Simulation summary

Task: estimate the PBEsol result for WTiN (space group P2/m).
Answer: density of states within about 0.2 eV of the Fermi level 0.612 states/eV per atom, Drude plasma energy (mean over directions) 4.032 eV and resistivity times mean free path, ρλ (mean over directions) 11.50 10⁻¹⁶ Ω m²

Task: estimate the PBEsol result for rhombohedral In<sub>2</sub>CO (space group R-3m).
Answer: density of states within about 0.2 eV of the Fermi level 0.139 states/eV per atom, shear modulus (Hill average) 42.92 GPa, Young's modulus (Hill average) 116.1 GPa, elastic constant C11 202.4 GPa, elastic constant C12 106.2 GPa and elastic constant C13 79.62 GPa